Simulation summary

Q: What does HSE06 on r2SCAN geometries give for an O atom (bonded to 2 In and 2 Zn; 2.64 Å from the defect) at interstitial H (charge +1; as a hydroxyl; nearest metals Ga at 2.4 Å, Zn at 2.5 Å, Zn at 2.6 Å, In at 2.9 Å and Zn at 2.9 Å) in melt-quenched amorphous InGaZnO4 (quench rate 270 K/ps) (remark: such values missed their lab check; a learned potential made the glass; includes a lasting rearrangement of the glass)?
A: The quadrupole coupling C_Q of ¹⁷O is 2.21 MHz.